formula	space group	functional	mean surface energy of the equilibrium shape, from slabs that a learned potential relaxed and DFT didn't [J/m²]	share of the equilibrium shape on its main form of face, from slabs that a learned potential relaxed and DFT didn't [%]	flatness of the equilibrium shape, from slabs that a learned potential relaxed and DFT didn't	elongation of the equilibrium shape, from slabs that a learned potential relaxed and DFT didn't	sphericity of the equilibrium shape, from slabs that a learned potential relaxed and DFT didn't
ordered Ta$_{0.5}$Nb$_{0.5}$Ir$_3$	Fm-3m	a learned potential, on slabs that it relaxed and DFT didn't	3.52	59	1	1	0.94